First-principles data

Mg$_2$CdCl$_6$ (C2/m, no. 12); PET-OMat-S+D3(BJ) (machine-learned potential); V/N: 23.2 Å^3/atom
SrPd$_2$In (Pmma, no. 51), +2% biaxial strain in (001), no Poisson relaxation; rMS-RPBEl; near-Fermi-level density of states (DOS, window half-width ≈ 0.2 eV): 0.410 states/eV per atom
ScAgO$_2$ (P6$_3$/mmc, no. 194), fixed LuAgO$_2$ cell; r2SCAN; bulk modulus: 80 GPa
GdSnO (P4/nmm); TASK; total magnetic moment per atom: 2.33 μB per atom
Mg2Nb2Sc (I4/mmm), on the lattice of Mg2Hf2Sc; optPBE-vdW; near-Fermi-level density of states (DOS, window half-width ≈ 0.2 eV): 0.864 states/eV per atom
Sn$_6$SSe$_4$Te (Cm, no. 8), at p = 4.5 GPa; r2SCAN; lattice parameter a: 21.77 Å; unit-cell edge length b: 4.178 Å; c-axis lattice parameter: 7.179 Å; theoretical density: 6.414 g/cm^3; average distance from each atom to its closest neighbor: 2.910 Å; ⟨d$_{NN}$⟩ (Sn site, 6-fold coordination): 2.951 Å
C6F6 (P21/c); HSE06+D3(BJ) (remark: doubtful: it includes the strain energy of another functional's geometry); formation energy: -0.91 eV atom⁻¹
TiIrRhGa (I-4m2, no. 119); r²SCAN+SOC; near-Fermi-level density of states (DOS, window half-width ≈ 0.2 eV): 0.260 states/eV per atom; mean Fermi velocity ⟨v$_F$⟩: 6.757 10⁵ m/s
Ti$_6$AlGa$_2$N$_3$ (C2/c, no. 15); PET-OMat-S (machine-learned potential); aggregate shear-wave velocity V$_S$: 3.970 km/s; Debye temperature Θ$_D$ from the average sound velocity: 554.6 K
HgZnSSe (P63mc); r2SCAN; V/N: 24.3 Å^3/atom
Fe2BiSbO8 (Immm); HSE12s (remark: doubtful: the gap is so narrow that the bands may be crossed or inverted); calculated minimum direct band gap: 0.355 eV
LuOBr (Pmmn); rVV10; G$_H$: 20.86 GPa; modulus of elasticity (Hill average): 52.51 GPa; Poisson's ratio (Hill): 0.259
Co$_4$Pd$_3$Ni$_3$ (P3m1, no. 156); SevenNet-l3i5 (machine-learned potential) (remark: without LO-TO splitting); highest phonon wavenumber at q = 0 (without LO–TO splitting): 345 cm⁻¹
YCuO3 (R-3c); r²SCAN+rVV10; near-Fermi-level density of states (DOS, window half-width ≈ 0.2 eV): 0.229 states/eV per atom
Y$_3$Pt$_4$As$_4$ (Immm, no. 71); optB88-vdW; calculated electronic band gap: 0.00 eV
Cs2SnCl4I2 (I4/mmm); PET-MAD-S 1.6+D3(BJ) (machine-learned potential); elastic stiffness c44: 10.24 GPa; Poisson's ratio (Hill): 0.271; aggregate compressional wave velocity V$_P$: 2.441 km/s; aggregate shear-wave velocity V$_S$: 1.369 km/s; Debye temperature Θ$_D$ from the average sound velocity: 138.8 K
Ta$_2$MnPt$_9$ (P4/mmm, no. 123), fixed Zr$_2$MnPt$_9$ cell; PBEsol; bulk modulus: 240 GPa
CaWAs$_3$ (C2/m, no. 12); PBEsol; formation energy: -0.11 eV atom⁻¹
La$_2$CuAu$_3$Sn$_4$ (P-4m2, no. 115); PBEsol; formation energy: -0.62 eV atom⁻¹
BaSn3S4 (Cmmm); AM05 (remark: without LO-TO splitting); highest phonon wavenumber at q = 0 (without LO–TO splitting): 251 cm⁻¹
Hf$_2$IrSi$_2$ (C2/m, no. 12); rMGGAC; calculated electronic band gap: 0.00 eV
Ba$_5$Mg (P4/mmm, no. 123); PBEsol; near-Fermi-level density of states (DOS, window half-width ≈ 0.2 eV): 1.682 states/eV per atom; G$_H$: 6.25 GPa; modulus of elasticity (Hill average): 15.37 GPa; relative energy vs. the C2/m polymorph: -3.67 meV/atom; Poisson's ratio (Hill): 0.230; aggregate compressional wave velocity V$_P$: 2.174 km/s
TlPbGeO3F (P-6m2), at 15 GPa; HSE06; calculated electronic band gap: 2.43 eV
WMn$_4$Al (F-43m, no. 216); MACE-MPA-0 (machine-learned potential) (remark: without LO-TO splitting); highest phonon wavenumber at q = 0 (without LO–TO splitting): 283 cm⁻¹
Hf3TiC2Te2 (P-3m1); r2SCAN; V/N: 16.9 Å^3/atom
Zr$_4$CoSi$_4$ (C2/m, no. 12); PET-OMat-S (machine-learned potential) (remark: without LO-TO splitting); highest phonon wavenumber at q = 0 (without LO–TO splitting): 399 cm⁻¹
Ca$_8$Pd$_6$CuAg (Fmm2, no. 42), -3% equibiaxial strain in (100); vdW-DF; near-Fermi-level density of states (DOS, window half-width ≈ 0.4 eV): 0.388 states/eV per atom
MgCo$_2$O$_3$ (Cmmm, no. 65); HISS; total magnetic moment per atom: 0.33 μB per atom
Ti$_2$NbHfSi$_4$ (Pmmm, no. 47); HSE06 (remark: doubtful: it includes the strain energy of another functional's geometry); formation energy: -0.49 eV atom⁻¹
SrPbCu4O6 (C2/m); GAM; calculated electronic band gap: 0.00 eV
Ga8Se5S3 (P3m1), at 0.5 GPa; HSE06+D3; relative change in volume ΔV/V$_0$: -2.332 %
CCl$_3$F$_3$Ge (C2/m, no. 12); PET-MAD-S 1.6+D3(BJ) (machine-learned potential); formation energy: -1.40 eV atom⁻¹